* cubic indium oxide, indium-site iridium (IrIn), charge +1, spin 1/2, on the In site with 6 O at a mean 2.18 Å, about Ci symmetry, nucleus: In with 6 O at 2.11 to 2.22 Å, 3.83 Å from the atom with the most spin, mean of 4 alike: r²SCAN on HSE06 geometries (remark: the isotropic part lacks core polarization) indium-115 isotropic HFC constant 10.1 MHz, axial hyperfine parameter b for indium-115 (with A∥ = a + 2b) 1.23 MHz